First-principles data

Within r2SCAN, the (0001) facet of dihafnium sulfide (Hf2S) in P-3m1 (terminated by a half-occupied layer of S over Hf) is found to have a vacuum work function of 4.9 eV. The (101) facet of Sr2Bi in I4/mmm (terminated by Sr over Sr and Bi) was studied in r2SCAN+rVV10, where its vacuum work function equals 2.3 eV. The (211) facet of filled skutterudite ThRu4P12 (terminated by P over ThRu (out of ThRu2) and P) was studied in r2SCAN, where its vacuum work function equals 4.5 eV. The (111) facet of Heusler Co2ZrAl (terminated by Zr over Co) was studied in r2SCAN, where its vacuum work function equals 2.7 eV. Within r2SCAN, the (001) facet of Ru2Si in Pnma (terminated by Ru over Si) is found to have a vacuum work function of 4.6 eV. Within r2SCAN, the (001) facet of BaAu2Sn2 in P4/nmm (terminated by a half-occupied layer of Ba over Au) is found to have a vacuum work function of 1.9 eV. Within r2SCAN, the (110) facet of HoFe4Al8 in I4/mmm (terminated by HoFe2 over 2 Al) is found to have a vacuum work function of 3.6 eV. Within r2SCAN, the (10-11) facet of Nb3VS6 in P6_322 (terminated by Nb over S, S, Nb, S and V) is found to have a vacuum work function of 3.9 eV. The (110) facet of terbium dialuminide (TbAl2) in Fd-3m (terminated by TbAl over Al) was studied in r2SCAN, where its vacuum work function equals 3.3 eV. The (001) facet of NdRhSi3 in I4mm (terminated by Rh over 2 Si) was studied in r2SCAN, where its vacuum work function equals 4.5 eV. Within r2SCAN, the (001) surface of Zr8C2N3 in C2/m (ending in half a plane of N over Zr) is found to have a vacuum work function of 3.7 eV. Within r2SCAN, the (001) facet of Y4RhPd3 in Pmm2 (terminated by Y over Pd) is found to have a vacuum work function of 3.0 eV. Within r2SCAN, the (110) facet of NdIrSi in P2_13 (terminated by a half-occupied layer of Nd over NdIrSi) is found to have a vacuum work function of 2.7 eV. Within r2SCAN, the (101) facet of FeGa5 in I4/mcm (terminated by 3 Ga over Ga) is found to have a vacuum work function of 4.2 eV. The (100) surface of Ba3BiO in Pm-3m (ending in half a plane of Ba2O over BaBi) was studied in r2SCAN+rVV10, where its vacuum work function equals 2.5 eV. The (101) facet of ThCr2Si2-type HoIr2Si2 (terminated by Ho over Ir) was studied in r2SCAN, where its vacuum work function equals 2.8 eV. Within r2SCAN, the (012) facet of Ni3PtSi4 in P2_1/m (terminated by 4 Si over Ni3Pt) is found to have a vacuum work function of 4.8 eV. The (001) facet of ZrVP in Pnma (terminated by Zr over P) was studied in r2SCAN, where its vacuum work function equals 3.8 eV. Within r2SCAN+rVV10, the (20-1) facet of Nb2PdS6 in C2/m (terminated by S over 2 S) is found to have a vacuum work function of 5.8 eV. The (100) facet of Ti2NbP in Cmcm (terminated by Ti2NbP over Ti2NbP) was studied in r2SCAN, where its vacuum work function equals 3.5 eV. Within r2SCAN, the (100) surface of Ni2MnAl in Fm-3m (ending in MnAl over 2 Ni) is found to have a vacuum work function of 4.2 eV. The (201) facet of Tm2Ni2Sn in P4/mbm (terminated by Ni over Tm) was studied in r2SCAN, where its vacuum work function equals 3.8 eV. The (10-10) facet of Y10NiAl3 in P6_3/mmc (terminated by 2 Y over Y) was studied in r2SCAN, where its vacuum work function equals 2.8 eV. The (10-10) facet of ZrCo3B2 in P6/mmm (terminated by B over 2 Co) was studied in r2SCAN, where its vacuum work function equals 5.3 eV.